Calculated properties

UFe₂CSi (No. 63), Ge incorporated on the Si sublattice, doped with 16.7% germanium / PBEsol / average DOS within approximately ±0.4 eV of the Fermi level: 1.329 states/eV per atom / spin polarisation near the Fermi level: 18.40 % / net magnetic moment of the simulation cell (spin only): 4.776 μB / largest on-site spin moment: 0.724 μB
Co₃NiSi₈ (No. 123), Fe incorporated on the Co sublattice (site 1 of 2), site fraction 1/12 / r2SCAN / average DOS within approximately ±0.4 eV of the Fermi level: 0.293 states/eV per atom
Rh3Pt4Pd (C2/m), Ru substituting for Rh (next to 8 Pt and 4 Rh), 1 in 12 / PBEsol / average DOS within approximately ±0.4 eV of the Fermi level: 1.540 states/eV per atom
In₃Sn₃Se₈ (No. 166) / OFR2 / average DOS within approximately ±0.4 eV of the Fermi level: 0.399 states/eV per atom
CoAlSi (No. 11) / r2SCAN (remark: doubtful: the average over energy may be far from the value at the Fermi level itself, and can even change the other way) / average DOS within approximately ±0.4 eV of the Fermi level: 0.424 states/eV per atom
Rh₃Te₈ (No. 148), I incorporated on the Te sublattice (4-fold site), site fraction 1/24 / PBEsol / average DOS within approximately ±0.4 eV of the Fermi level: 0.358 states/eV per atom
Ca₅AuZn₄ (No. 123), Sr incorporated on the Ca sublattice (site 2 of 3), doped with 10% strontium / r2SCAN / average DOS within approximately ±0.4 eV of the Fermi level: 0.653 states/eV per atom
TaMoCN (No. 156), B incorporated on the C sublattice (site 2 of 2), doped with 25% boron / LDA / average DOS within approximately ±0.4 eV of the Fermi level: 0.459 states/eV per atom
PdIn (Pm-3m), Mn substituting for Pd, 1 in 16 / MS-B86bl / average DOS within approximately ±0.4 eV of the Fermi level: 0.376 states/eV per atom / spin polarisation near the Fermi level: -11.68 % / largest on-site spin moment: 3.807 μB
ScTaCr4 (F-43m), Hf substituting for Sc, 1 in 4 / PBEsol / average DOS within approximately ±0.4 eV of the Fermi level: 0.639 states/eV per atom
Sn₄S₃SeTe₄ (No. 156), Bi incorporated on the Sn sublattice (site 1 of 4), site fraction 1/12 / HSE12s / average DOS within approximately ±0.4 eV of the Fermi level: 0.211 states/eV per atom
L12 Pt3Ag (Pm-3m) / r2SCAN+D3(BJ) / average DOS within approximately ±0.4 eV of the Fermi level: 0.798 states/eV per atom
Ir₂ZnGa (No. 225), Sn incorporated on the Ga sublattice, site fraction 1/8 / PBEsol (remark: doubtful) / average DOS within approximately ±0.4 eV of the Fermi level: 0.274 states/eV per atom
BiRu₃O₆ (No. 146), neutral H interstitial, simulation box of 30 atoms / HISS / average DOS within approximately ±0.4 eV of the Fermi level: 0.353 states/eV per atom
Ag2GeTe3 (Cm), neutral Ag interstitial, 30-atom cell / PBEsol / average DOS within approximately ±0.4 eV of the Fermi level: 0.258 states/eV per atom
CaMg₅Sc₄ (No. 123), neutral Mg vacancy (site 3 of 3), simulation box of 40 atoms / HISS / average DOS within approximately ±0.4 eV of the Fermi level: 0.720 states/eV per atom